Calculated properties

Compound  Space group  System  Method  Result
ZrSnS2Te2  Cm  -  LDA  calculated energy of the lowest unoccupied state relative to the highest occupied state 0.000 eV
MgAu5Cu4  P4/mmm  (110) surface, 9.0 Å film  r²SCAN  ⟨dNN⟩ 2.644 Å; vertical distance between the film's topmost and bottommost nuclei 7.034 Å; shortest interatomic distance 2.606 Å
Hf2Nb2CN3  P2/m  neutral C vacancy, 32-atom cell, from the pure elements  PBEsol  energy of formation 1.3 eV
MgZn3Si4N8  C2  -  r²SCAN  formation energy from the elements -1.1 eV per atom